[DFT (r2SCAN)] TiGeSi in #43, (100) face, film 6.1 angstroms in thickness: mean distance to the nearest neighbour = 2.507 Å, distance between the film's outermost nuclei = 5.212 Å, shortest distance between two atoms = 2.471 Å
[DFT-PBE] ZrSiO4 in #119, (100) face, film 7.5 angstroms in thickness: mean distance to the nearest neighbour = 1.810 Å, distance between the film's outermost nuclei = 6.288 Å, shortest distance between two atoms = 1.644 Å
[DFT-PBE] CoCu3 in Fm-3m, (110) surface, 4.1 Å film: mean distance to the nearest neighbour = 2.440 Å, distance between the film's outermost nuclei = 2.332 Å, shortest distance between two atoms = 2.422 Å
[DFT-PBE] WHfN2 in #187, (11-20) face, film 7.4 angstroms in thickness: mean distance to the nearest neighbour = 2.123 Å, distance between the film's outermost nuclei = 6.057 Å, shortest distance between two atoms = 2.008 Å
[PBE+D3(BJ)] GaIn5Te2Se4 in #8, nanosheet, thickness 1 layer: mean distance to the nearest neighbour = 2.665 Å, height between the outermost atoms = 5.616 Å, lattice constant a = 4.085 Å, lattice constant b = 21.15 Å
[DFT-PBE] Ta3CN2 in #38, (010) face, film 9.2 angstroms in thickness: mean distance to the nearest neighbour = 2.057 Å, distance between the film's outermost nuclei = 8.266 Å, shortest distance between two atoms = 1.984 Å
[DFT-PBEsol] GaScN2 in #156, (11-20) face, film 5.0 angstroms in thickness: mean distance to the nearest neighbour = 1.929 Å, distance between the film's outermost nuclei = 3.469 Å, shortest distance between two atoms = 1.856 Å
[DFT-PBE] Pt2GeSi in #31, (100) face, film 7.3 angstroms in thickness: mean distance to the nearest neighbour = 2.420 Å, distance between the film's outermost nuclei = 5.907 Å, shortest distance between two atoms = 2.357 Å
[PBE+D3(BJ)] Bi5SbTe9 in #8, nanosheet, thickness 1 layer: mean distance to the nearest neighbour = 3.058 Å, height between the outermost atoms = 7.542 Å, lattice constant a = 7.495 Å
[DFT-PBE] BaSn in Cmcm, (001) surface, 4.7 Å film: mean distance to the nearest neighbour = 3.238 Å, distance between the film's outermost nuclei = 2.609 Å, shortest distance between two atoms = 2.840 Å
[DFT-PBEsol] ZrHfO4 in #59, (010) face, film 3.6 angstroms in thickness: mean distance to the nearest neighbour = 1.979 Å, distance between the film's outermost nuclei = 1.901 Å, shortest distance between two atoms = 1.969 Å
[DFT-PBEsol] GaBaLiP2 in #119, (100) face, film 4.0 angstroms in thickness: mean distance to the nearest neighbour = 2.460 Å, distance between the film's outermost nuclei = 5.950 Å, shortest distance between two atoms = 2.256 Å
[DFT-PBEsol] Li5In4 in P-3m1, (0001) surface, 8.8 Å film: mean distance to the nearest neighbour = 2.851 Å, distance between the film's outermost nuclei = 7.679 Å, shortest distance between two atoms = 2.817 Å
[DFT (r2SCAN)] rutile-type CaBr2, (001) face, film 6.6 angstroms in thickness: mean distance to the nearest neighbour = 2.799 Å, distance between the film's outermost nuclei = 4.399 Å, shortest distance between two atoms = 2.791 Å
[PBE+D3(BJ)] AlInSe2Te in #8, nanosheet, thickness 1 layer: mean distance to the nearest neighbour = 2.621 Å, height between the outermost atoms = 6.593 Å, lattice constant a = 3.874 Å, lattice constant b = 6.820 Å
[DFT-PBE] ZrHfSi2 in #26, (010) face, film 15.9 angstroms in thickness: mean distance to the nearest neighbour = 2.582 Å, distance between the film's outermost nuclei = 14.80 Å, shortest distance between two atoms = 2.426 Å
[DFT-PBEsol] ZnTe, (10-10)-oriented film, thickness ~7 Å, Se replacing the outermost Te atoms: mean distance to the nearest neighbour = 2.439 Å, height between the outermost atoms = 4.712 Å, distance from a replaced site to the nearest atom of the rest of the film = 2.341 Å
[PBE+D3(BJ)] SnGeBi4Se8 in #8, nanosheet, 2 monolayers: mean distance to the nearest neighbour = 2.828 Å, height between the outermost atoms = 23.78 Å, mean spacing of the layers = 13.13 Å
[DFT-PBEsol] Al2In3AsSb4 in #160, (11-20) face, film 4.4 angstroms in thickness: mean distance to the nearest neighbour = 2.636 Å, distance between the film's outermost nuclei = 3.116 Å, shortest distance between two atoms = 2.412 Å
[DFT-PBEsol] Hf2SrBaO6 in #121, (100) face, film 5.8 angstroms in thickness: mean distance to the nearest neighbour = 2.091 Å, distance between the film's outermost nuclei = 4.708 Å, shortest distance between two atoms = 1.914 Å
[DFT-PBE] EuGe2 in #191, (11-20) face, film 4.4 angstroms in thickness: mean distance to the nearest neighbour = 2.802 Å, distance between the film's outermost nuclei = 2.243 Å, shortest distance between two atoms = 2.569 Å
[DFT-PBEsol] CuO in #131, (101) face, film 10.1 angstroms in thickness: mean distance to the nearest neighbour = 1.884 Å, distance between the film's outermost nuclei = 8.659 Å, shortest distance between two atoms = 1.833 Å
[DFT-PBE] Ni2MnFe in P4/mmm, (110) surface, 7.4 Å film: mean distance to the nearest neighbour = 2.467 Å, distance between the film's outermost nuclei = 6.111 Å, shortest distance between two atoms = 2.441 Å
[DFT-PBEsol] FeB-type TiB, (001) face, film 9.1 angstroms in thickness: mean distance to the nearest neighbour = 2.014 Å, distance between the film's outermost nuclei = 7.965 Å, shortest distance between two atoms = 1.740 Å
[PBE+D3(BJ)] InYTe2Cl2 in #7, nanosheet, thickness 1 layer: mean distance to the nearest neighbour = 2.672 Å, height between the outermost atoms = 3.591 Å, lattice constant a = 7.722 Å, lattice constant b = 7.968 Å
[DFT-PBEsol] Pd in Fm-3m, (001) surface, 21.3 Å film: mean distance to the nearest neighbour = 2.734 Å, distance between the film's outermost nuclei = 19.33 Å, shortest distance between two atoms = 2.721 Å
[DFT-PBEsol] Al2Ti4CN in #164, (10-10) face, film 5.2 angstroms in thickness: mean distance to the nearest neighbour = 2.198 Å, distance between the film's outermost nuclei = 5.804 Å, shortest distance between two atoms = 1.997 Å
[DFT-PBEsol] Zn2SSe in #156, (11-20) face, film 7.8 angstroms in thickness: mean distance to the nearest neighbour = 2.303 Å, distance between the film's outermost nuclei = 6.388 Å, shortest distance between two atoms = 2.240 Å
[DFT-PBEsol] Al2Co in #164, (11-20) face, film 6.9 angstroms in thickness: mean distance to the nearest neighbour = 2.375 Å, distance between the film's outermost nuclei = 5.597 Å, shortest distance between two atoms = 2.328 Å
[DFT-PBE] HgCdTe2 in #156, (11-20) face, film 7.0 angstroms in thickness: mean distance to the nearest neighbour = 2.807 Å, distance between the film's outermost nuclei = 5.049 Å, shortest distance between two atoms = 2.781 Å
[DFT-PBEsol] ZrTa2C3 in I4/mmm, (001) surface, 13.5 Å film: mean distance to the nearest neighbour = 2.192 Å, distance between the film's outermost nuclei = 11.40 Å, shortest distance between two atoms = 2.093 Å
[DFT-PBE] Y3Ag2 in P4/mbm, (100) surface, 8.3 Å film: mean distance to the nearest neighbour = 2.979 Å, distance between the film's outermost nuclei = 6.225 Å, shortest distance between two atoms = 2.940 Å